## ZnCd2MgTe4 (space group Cm)
MACE-MPA-0+D3(BJ) (machine-learned potential) results
remark: without LO-TO splitting
highest zone-center phonon: 247 cm-1

## rock-salt potassium iodide
HSE06@PBE results
theoretical band gap: 4.83 eV
lab value: band gap 6.17 eV

## NbBiPb2O6 (space group P4/mmm), pressure: 6 GPa
DFT (r2SCAN) results
change in volume: -4.219 %

## Zn2MgO3 (space group Cm), biaxial ε∥ = -2%, (001) plane
rigid-ion Morse (force field) results
volume: 11.6 Å³/atom

## CTiO4 (space group F-43m)
MACE-MPA-0 (machine-learned potential) results
longitudinal speed of sound in a polycrystal: 8.903 km/s
transverse speed of sound in a polycrystal: 3.522 km/s
elastic Debye temperature: 467.1 K

## VTa3C4 (space group C2/m), C2/m-ordered
DFT (PBEsol) results
density of states within about 0.4 eV of the Fermi level: 0.397 states/eV per atom
energy relative to the P21/m order: -2.349 meV/atom

## Ti2CaBaO6 (space group Fm-3m)
MACE-MPA-0 (machine-learned potential) results
shear modulus (Hill average): 106.2 GPa
Young's modulus (Hill average): 266.0 GPa
elastic constant C11: 308.0 GPa
elastic constant C12: 114.2 GPa
elastic constant C44: 112.9 GPa
Poisson's ratio (Hill average): 0.252

## AlY4InN6 (space group P3m1)
HSE06@PBE results
theoretical smallest direct gap: 2.317 eV

## SnGeS4, sheet, -1% uniaxial strain in its plane, at right angles to a shortest lattice vector
DFT (PBE) results
electron affinity: 5.59 eV

## ScInAlN3 (space group P3m1)
DFT (PBE) results
remark: doubtful: it includes the strain energy of another functional's geometry
formation energy: -0.81 eV/atom

## Mo6W (space group R-3), biaxial ε∥ = -3%, (0001) plane
DFT (PBEsol) results
theoretical band gap: 0.00 eV

## ordered Ta0.5Nb0.5N (space group P-6m2)
DFT (PBE) results
volume: 11.0 Å³/atom

## SnGaTe2 (space group P4/mmm)
PET-OMat-S (machine-learned potential) results
elastic constant C44: 13.48 GPa
Poisson's ratio (Hill average): 0.324
longitudinal speed of sound in a polycrystal: 3.282 km/s
transverse speed of sound in a polycrystal: 1.676 km/s
elastic Debye temperature: 180.5 K

## PbSc3C (space group Pm-3m), biaxial ε∥ = +0.75%, (001) plane
optB88-vdW results
density of states within about 0.2 eV of the Fermi level: 0.539 states/eV per atom

## ordered W0.5Mo0.5N (space group P3m1), biaxial ε∥ = +1.5%, (10-10) plane
DFT (PBE) results
lattice constant c: 6.447 Å
density: 10.65 g/cm³
mean distance to the nearest neighbour: 2.019 Å
shortest distance from W to its first shell of neighbours: 2.009 Å
longest distance from W to its first shell of neighbours: 2.089 Å
strain normal to the (10-10) plane: -1.705 %

## Ir3Co7 (space group P3m1), at 10 GPa
DFT (PBEsol) results
remark: doubtful: the cell isn't fully relaxed
magnetic moment: 0.98 μB/atom